formula  symmetry  case  method  calculated band gap E$_{g}$ [eV]  measured
C3H3BrO2  Cmc21  at 2 GPa  DD-r²SCANH  5.36  -
CuZr$_{2}$  I4/mmm, #139  -  r²SCAN  0.00  band gap 0 eV (a metal, no gap)